Formula & System & Method & Remark & Transition-state destabilization relative to the clean surface, both energies referenced to the gas (positive = less stable) [eV] \\
\hline
reaction Ru(hfac)2(CO)2* → Ru(CF3C(O)CC(CF3)O)(hfac)(CO)2* + H* on Ru(0001) precovered with 23.9 B per nm² & 1.59 nm² cell, hfac: hexafluoroacetylacetonate & RPBE//rev-vdW-DF2 & the barrier may be too high, as the path starts above the reactants' lowest state; the search may have missed a lower arrangement of the layer; the clean surface was searched harder than the layer & 0.04 \\
reaction Ni(dmap)2* → Ni(CH3N(CH3)CHCH(CH3)O)(dmap)* + H* on Ni/Si-terminated NiSi(111) precovered with 5.2 Cl per nm² & 1.54 nm² cell, dmap: 1-dimethylamino-2-propoxide & RPBE//rev-vdW-DF2 & the layer rearranges into a higher form than its reference, and a lower one may exist; the search may have missed a lower arrangement of the layer; the clean surface was searched harder than the layer & 1.90 \\
surface dissociation of HI* to H* + I* on Mo(321) precovered by iodine (6.3 atoms nm⁻²) & cell cross-section 1.11 nm^2 & RPBE//rev-vdW-DF2 & the clean surface's value is doubtful & 0.68 \\
AlH(CH$_{3}$)$_{2}$* → Al(CH$_{3}$)$_{2}$* + H* on Cl-precovered Al/Ir-terminated IrAl(110) (7.8 Cl/nm²) & cell cross-section 1.02 nm^2 & RPBE//rev-vdW-DF2 & the saddle has no imaginary mode on a rigid slab; the layer rearranges into a higher form than its reference, and a lower one may exist; the clean surface was searched harder than the layer; the saddle is mainly another motion than the bond's breaking; it binds differently on the clean surface; the clean surface's value is doubtful & 1.36 \\
Si$_{2}$H$_{6}$* dissociation to 2 SiH$_{3}$* on the Si termination of NbSi$_{2}$(10$\bar{1}$2), precovered with 13.7 Si per nm² & cell cross-section 1.53 nm^2 & rev-vdW-DF2 & this method missed its lab check on clean surfaces' barriers; the layer has a lower arrangement that the search missed; it binds differently on the clean surface; the clean surface's value is doubtful & 1.26 \\
reaction Rh(EtCp)(cod)* → Rh(cod)* + (EtCp)* on Rh(111) precovered with 5.7 CO per nm² & 1.57 nm² cell, cod: 1,5-cyclooctadiene & optB88-vdW//rev-vdW-DF2 & the same calculation in rev-vdW-DF2 missed its lab check on clean surfaces' barriers; the clean surface's value is doubtful; the saddle is mainly another motion than the bond's breaking & -1.50 \\
the reaction Rh(CH2CHCH2)(CO)2* → Rh(CH2CHCH2)(CO)* + CO* on Si-terminated MnP-type RhSi(011) (axes b < a < c) precovered with 7.6 I per nm² & 1.58 nm² cell & r2SCAN+rVV10//rev-vdW-DF2 & the same calculation in rev-vdW-DF2 missed its lab check on clean surfaces' barriers; it binds differently on the clean surface; the clean surface's value is doubtful & 3.06 \\
reaction Mo((CH3)3CN)2(N(CH3)2)2* → Mo(CH3C(CH2)(CH3)N)((CH3)3CN)(N(CH3)2)2* + H* on Si-terminated tetragonal MoSi2(112) precovered with 19.4 Mo per nm² & cell cross-section 1.65 nm^2 & optB88-vdW//rev-vdW-DF2 & the same calculation in rev-vdW-DF2 missed its lab check on clean surfaces' barriers; the clean surface was searched harder than the layer; it binds differently on the clean surface & -4.17 \\
reaction HCl* → Cl* + H* on Ni-terminated δ-Ni2Si(100) (axes b < a < c) precovered with 5.7 Cl per nm² & cell cross-section 1.05 nm^2 & optB88-vdW//rev-vdW-DF2 & the same calculation in rev-vdW-DF2 missed its lab check on clean surfaces' barriers; the clean surface's value is doubtful & 0.04 \\
the reaction HCOOH* → COOH* + H* on Ir(111) precovered with 7.8 Cl per nm² & 1.03 nm² cell & optB88-vdW//rev-vdW-DF2 & the same calculation in rev-vdW-DF2 missed its lab check on clean surfaces' barriers; the layer rearranges into a higher form than its reference, and a lower one may exist; the search may have missed a lower arrangement of the layer; it binds differently on the clean surface & 0.33 \\
TaI$_{5}$* dissociation into TaI$_{4}$* and I* on Si-terminated TaSi$_{2}$(10$\bar{1}$2) with 13.8 preadsorbed H atoms per nm² & cell cross-section 1.53 nm^2 & RPBE//rev-vdW-DF2 & the surface itself rearranges; the layer rearranges into a higher form than its reference, and a lower one may exist; the clean surface was searched harder than the layer; it binds differently on the clean surface; the clean surface's value is doubtful & 2.34 \\
surface reaction Si$_{2}$Cl$_{6}$(ads) → 2 SiCl$_{3}$(ads) on Si-terminated C54-TiSi$_{2}$(111) with 8.8 CH$_{3}$ per nm² coadsorbed & cell cross-section 1.36 nm^2 & optB88-vdW//rev-vdW-DF2 & the same calculation in rev-vdW-DF2 missed its lab check on clean surfaces' barriers; the surface itself rearranges; the layer rearranges into a higher form than its reference, and a lower one may exist; may include a further rebuilding of the surface; only an estimate, as no saddle converged; the clean surface's value is doubtful & 3.98 \\